Simulation summary

Within r2SCAN on HSE06 geometries, a substitutional Rh impurity at the Sn site (Rh_Sn) in rutile stannic oxide (charge 0, spin 1/2, about D2h symmetry, nucleus: Sn with 6 O at 2.05 to 2.10 Å, 3.7 Å from the atom with the most spin, mean of 4 alike) (remark: the isotropic part lacks core polarization) is found to have an isotropic component of the tin-119 hyperfine tensor of 47.9 MHz and a ¹¹⁹Sn dipolar hyperfine coupling T (A∥ = a_iso + 2T) of 1.12 MHz. Within a mean-field microkinetic model on rev-vdW-DF2 (worse than guessing on published processes), thermal ALD of CoSi2 on Si-terminated CoSi2(111) from Co(iPr-amd)2, then Si2H6 (doses: 10 Pa for 2 s then 100 Pa for 10 s, with 5 s purges, iPr-amd: N,N'-diisopropylacetamidinate) (remark: this model missed its lab check; growth from the precursor alone may be false; the precursor already loosens a ligand as it lands; the model has no sink for the precursor's carbon, so any that stays limits growth; saturation is unsure, as dense layers rebuild the surface; unlimited, CVD-like growth from an endless supply of gas, with solid C favoured; not yet steady) is found to have a net growth per cycle (GPC) of Co at 300 °C of 0.88 atoms/nm², a net growth per cycle (GPC) of Si at 300 °C of 1.8 atoms/nm², a net growth per cycle (GPC) of Co at 400 °C of 2.4 atoms/nm² and a net growth per cycle (GPC) of Si at 400 °C of 4.7 atoms/nm². The Ba-Ta pair (Ba_Hf–Ta_Hf) in monoclinic hafnia (charge 0, spin 1/2, about C1 symmetry, nucleus: Ba with 8 O at 2.41 to 3.28 Å, part of the defect, 4.42 Å from the atom with the most spin) was studied in PBEsol on HSE06 geometries (remark: this charge is never the stable one), where its Ba-137 NQCC equals -115 MHz and its Voronoi atomic spin population ρ equals 0.027 electrons. Within PBEsol ΔSCF on r2SCAN+rVV10 geometries, a Cl atom (bonded to Al) of intact adsorbed AlCl3 on (0001)-oriented wurtzite-phase ZnO, surface-hydroxylated to 5.6 bridging OH groups/nm² (0.92 nm⁻² coverage) (remark: not checked against measurements; the slab has an unscreened polarization field; partly dissociated, with a bond stretched by over 18%; at best metastable, as a reacted form is lower; a bond of the surface opens) is found to have a Cl 2p3/2 core-level shift (CLS) from the line of Cl bound to Al in gas-phase AlCl₃ of -4.61 eV. Within PBEsol on HSE06 geometries, an N vacancy (charge +1; 6.1 Å into the Al0.25Ga0.75N from the interface at the Ga face (0001) of GaN; nearest its centre are Ga at 2.0 Å, Ga at 2.0 Å and Ga at 2.0 Å) in a stack of pseudomorphic Al0.25Ga0.75N on GaN(0001) (remark: atoms' shifts narrowly missed their lab check; one small model of the interface; the alloy is an ordered stand-in) is found to have a mean initial-state Ga 2p core-level shift (CLS) in binding energy due to the defect for 3 atoms at 2.0 Å from its centre of 0.88 eV, an initial-state contribution to the defect-induced Al 2p binding-energy shift of an atom 2.1 Å from the defect's center of 1.10 eV, a mean initial-state N 1s core-level shift (CLS) in binding energy due to the defect for 3 atoms at 3.1 Å from its centre of 0.50 eV, a mean initial-state N 1s core-level shift (CLS) in binding energy due to the defect for 9 atoms at 3.2 Å from its centre of 0.45 eV and an initial-state contribution to the defect-induced Al 2p binding-energy shift of an atom 3.2 Å from the defect's center of 0.30 eV. Within DFT-PBEsol, the band of the symmetric C-H stretch of CH3 bonded to Al (one mode per cell) at the reacting site after the step O-SiMe3* + AlMe2(OiPr) → O-AlMe(OiPr)* + SiMe4 (earlier: SiMe3(NMe2) binds at O-H and loses NMe2 as HNMe2) on hydroxylated (101) face of α-cristobalite SiO₂ with 4.9 OH nm⁻² present as single silanols (cell area 1.6 nm²) (remark: the product may have lower forms) is found to have an average length of the stretching bonds of 1.105 angstrom. Within DFT (r2SCAN), a substitutional Pd impurity at the Hf site (Pd_Hf) in cubic HfN (hafnium mononitride) (space group No. 225) (chemical-potential range limited by precipitation of the pure elements or by vacancies forming spontaneously, without other compounds as competing phases) (remark: not checked against measurements) is found to have a solution energy of Pd under Hf-rich conditions, relative to bulk Pd of 3.12 eV and a solution energy of Pd under N-rich conditions, relative to bulk Pd of 2.23 eV. The reaction Si-O + HCl → Si-Cl + H-O of one molecule with one Si-O bond in SiOₓ glass (x = 1.75, simulated as Si₄₀O₇₀) (for a representative 1.62 Å Si–O bond, attacked Si coordinated by 3 O and 1 Si, leaving O by 2 Si, Si–O–Si angle 156°) was studied in r2SCAN on r2SCAN+rVV10 geometries (remark: the same calculation in r2SCAN+rVV10 missed its lab check on reaction energies; the glass is a bond-switching model), where its Δ_rE relative to the infinitely separated molecule and glass, negative if exoergic equals 1.26 eV. Within r2SCAN+rVV10, the reaction NH3(g) + CH3* → NH2* + CH4(g) (exchange with a surface group; the molecule's H atom bonds to the surface group's C atom, and the rest of the molecule stays on the surface) at a surface Ga atom on otherwise clean GaN(101̄0), one Al in the nearest like top site (not bonded to the site) (H adsorbed on a neighbouring N atom, 1.32 nm² slab cell) is found to have a transition-state Bader charge of the reacting Ga atom of 1.66 e, a transition-state Bader charge of the reacting C atom of -0.40 e, a transition-state Bader charge of the reacting N atom of -1.46 e and a transition-state Bader charge of the reacting H atom of 0.32 e. a single Si adatom on Ag(110) was studied in transition-state theory on PBEsol with r2SCAN+rVV10's prefactor (remark: the same calculation in r2SCAN+rVV10 missed its lab check on barriers), where its single-path hopping rate in the most favorable direction at 25 °C equals 1.7e+07 s⁻¹, its single-path hopping rate in the most favorable direction at 100 °C equals 2e+08 s⁻¹, its single-path hopping rate in the most favorable direction at 250 °C equals 3.3e+09 s⁻¹ and its single-path hopping rate in the most favorable direction at 400 °C equals 1.6e+10 s⁻¹. a free-standing rutile (P42/mnm) TiO₂(110) slab with 6 cation layers (2×1 cell, bare, doped with 1 N for O and 1 F for O per 38 Å² cell, dopants in the middle layers) was studied in r2SCAN+rVV10 (remark: not checked against measurements; the k-mesh can miss a band edge), where its ionization energy of the surface with the higher vacuum level equals 7.58 eV, its IP (surface with the lower vacuum level) equals 7.44 eV, its E_vac − E_CBM at the surface with the higher vacuum level equals 5.40 eV, its electron affinity (E_vac − E_C), lower-E_vac surface equals 5.27 eV and its calculated VBM–CBM gap (counting any surface states) equals 2.18 eV. Within DFT (r2SCAN), Nb diffusion along the Σ17 (530)[001] symmetric tilt grain boundary in bcc Mo (remark: this method missed its lab check) is found to have a ΔE for moving the solute from its most stable bulk Mo site to the segregation site (negative = downhill) of -0.21 eV. the Si-N cleavage reaction in silicon nitride wet etching by aqueous HF₂⁻ (model cluster SiF₃-NHSiF₃) (plus 3 explicit H2O, etchant conc. 1 M, proceeding associatively) was studied in ωB97M-V/SMD//B3LYP-D4 (remark: this method missed its lab check), where its electronic energy of the pre-reaction complex with respect to the separated reactants equals -37.3 kJ/mol, its ΔE‡_el (separated reactants → TS1, Si-O bond formation) equals -37.7 kJ/mol, its electronic energy ΔE of the first intermediate (an adduct) with the separated reactants as zero equals -79.8 kJ/mol, its electronic energy of the second saddle point (2 H transferred) relative to the separated-reactant asymptote equals -76.5 kJ/mol, its E_el(INT2, adduct) − E_el(separated reactants) equals -93.1 kJ/mol and its electronic energy of the third transition state relative to the separated reactants (Si-F forms and 2 H transfers) equals -54.3 kJ/mol. an O vacancy in amorphous In-Si-Zn oxide (In:Si:Zn = 3:1:2) (mean over sites, Fermi level at the conduction band minimum, against ½O2) was studied in HSE06 (relaxed in HSE06) (remark: a learned potential made the glass; not checked against measurements; some of its traps are shallow in r2SCAN, and may ionise in a larger cell), where its formation energy in charge state 0 equals 3.43 eV. Within LAK on r2SCAN geometries, an In atom (bonded to 6 O; 3.55 Å from the defect) at an O vacancy (charge +2; the missing O was bonded to 1 Ga and 3 Zn; nearest metals Zn at 2.2 Å, Ga at 2.2 Å, Zn at 2.2 Å, Zn at 2.6 Å and Ga at 3.2 Å) in amorphous In-Ga-Zn oxide (In:Ga:Zn = 2:1:3) (remark: such values missed their lab check, which had only other elements; a learned potential made the glass; includes a lasting rearrangement of the glass) is found to have a nuclear quadrupole interaction constant C_Q(¹¹⁵In) of 193 MHz. The etch step (*As)2(*Br)2InBr → the surface without it + InBr3(g) (InBr3 leaving; once the site has reacted with 3 Br2) on bare In0.5Ga0.5As(110) (1.46 nm² cell) was studied in r2SCAN+rVV10 (remark: the alloy is an ordered stand-in; the saddle covers only part of the step), where its In-As interatomic distance at the saddle point, shorter of two bonds the reaction breaks equals 2.62 angstrom, its In-As interatomic distance at the saddle point, longer of two bonds the reaction breaks equals 3.31 angstrom, its r(Br-In) at the TS, bond broken equals 2.81 angstrom, its r(Br-As) at the TS, bond broken equals 2.74 angstrom and its ω_imag at the TS, lower bound on its absolute value equals 59 1/cm. Within r2SCAN with half a core hole, an O atom (neighbours Ga at 1.85 Å (which has 4 O), Ga at 2.00 Å (6 O), Zn at 2.04 Å (4 O), Zn at 2.18 Å (3 O); 2.87 Å from the defect) at an O vacancy (charge 0; the missing O was bonded to 1 Ga and 2 Zn; nearest metals Zn at 1.4 Å, Ga at 1.7 Å, Zn at 1.9 Å, Ga at 3.1 Å and Ga at 3.4 Å) in amorphous gallium-zinc oxide (1:1 Ga:Zn) (remark: such values missed their lab check; a learned potential made the glass) is found to have an O K-edge NEXAFS onset shift referenced to the same atom without the defect of -0.20 eV and an O K-edge absorption centroid shift relative to the same atom without the defect of -0.01 eV. Within r2SCAN-D4//rev-vdW-DF2, solid Tl(diglyme)(hfac) (molecular crystal, space group Pnma, 4 formula units per primitive cell) (remark: the same calculation in rev-vdW-DF2 missed its lab check on differences between like compounds) is found to have a ΔE_sub (static, no vibrations) of 121.1 kJ/mol, a latent heat of sublimation at 298 K of 116.5 kJ/mol and a D4 dispersion correction to the static sublimation energy of 68.8 kJ/mol. La dopant on the Hf site at the 180° (010) domain wall in orthorhombic Pca2_1 Hf₀.₅Zr₀.₅O₂ (in-register polar layers, tetragonal pattern unchanged, c-axis alternating cation layers, biaxial strain -2% normal to the polar axis, defect charge -1, non-polar parent-cell position (0, 0, 0), 1 defect/53 Å² of wall, oxygen not leaving its cation tetrahedron as the wall moves) was studied in PBEsol on r2SCAN+rVV10 geometries (remark: not checked against measurements; the wall slides freely from some places; uncorrected for its images' field, which can attract the wall), where its E_a for domain-wall motion past the defect (overall, easy direction) equals 0.543 eV and its overall migration barrier of the domain wall past the defect in the harder direction equals 0.641 eV. Within PBE0-D3(BJ)/SMD//B3LYP-D4 with no outer waters, the aqueous conversion of [Ru(NO3)2(H2O)4] (octahedral, singlet, ligand bound by 2 O) to [Ru(NO3)2(H2O)3] (octahedral, singlet, ligand bound by 3 O) (balanced by liquid water; ligand, in any protonation state: nitrate) (remark: not checked against measurements) is found to have a standard Gibbs energy change (ΔG°, 25 °C) of 17.6 kJ/mol. Within ωB97X-D3(BJ), the exchange reaction Ti(CH₃)Cl₃(g) + Al(C₂H₅)₃(g) → Ti(C₂H₅)(CH₃)Cl₂(g) + Al(C₂H₅)₂Cl(g) is found to have a ΔS of reaction at 1 bar and 298 K of 17.8 J/(mol K) and a change in zero-point energy on reaction of -1.5 kJ/mol. H_i defect in amorphous In-Sn oxide, cation ratio In:Sn = 5:1 (simulation cell of 155 atoms, sample ID 5) was studied in HSE06 (relaxed in HSE06) + transition-state theory with r2SCAN prefactors (remark: a learned potential made the glass; the activation energy is too high, to judge by measurements on In-Ga-Zn oxides), where its activation energy of the defect's diffusivity at charge +1, 100 to 400 °C equals 1.17 eV and its log D_0 (base 10, D_0 in cm²/s) from the Arrhenius relation D = D_0 exp(-E_a/kT), q = +1, 100 to 400 °C equals -2.4. Within DFT (r2SCAN), a Zn atom (with a share of the trapped electrons; neighbours O at 1.97, 2.04 and 2.16 Å; nearest metal In at 2.61 Å; 3.68 Å from the defect) at an O vacancy holding one H (charge -1; as H on metal; the missing O was bonded to 2 In and 2 Zn; nearest metals Zn at 1.8 Å, In at 2.3 Å, In at 2.4 Å, Zn at 2.7 Å and Zn at 3.6 Å) in amorphous In-Zn oxide (In:Zn = 1:5) (remark: not checked against measurements; a learned potential made the glass; it may ionize in a larger cell; metals trap two of the electrons, and in HSE06 such forms are almost never as stable as charge +1; without the cell's charged background, about 0.2 eV higher per unit of positive charge; with the core hole its sign may differ) is found to have a ΔE_B(Zn 1s, initial state) with respect to the pristine-film Zn average of 0.71 eV and an initial-state Zn 1s core-level shift (CLS) from the same atom's binding energy in the pristine structure of 0.22 eV. the elementary step CH₃* + * → CH₂* + H* on Rh(100) was studied in RPBE//rev-vdW-DF2, where its energy barrier for the surface reaction from the adsorbed initial state equals 0.38 eV.